DFT results

Calculations on the (11-1) surface of Li2Hf6Os5Cu2Sb6 in C2, #5 with r2SCAN (remark: may be polar) yield a surface energy per unit area of 1.59 J/m^2. With r2SCAN, we obtain for the (001) surface of Sc4N3H3 in C2/m, #12 a surface energy per unit area of 0.47 J/m^2. With PBEsol, we obtain for the (211) surface of ordered Ti3In0.5Ga0.5 in Pm-3, #200 a surface energy per unit area of 2.00 J/m^2. With r²SCAN+rVV10, we obtain for the (0001) surface of Ba3PtSe in P3m1, #156 a surface energy per unit area of 0.33 J/m^2.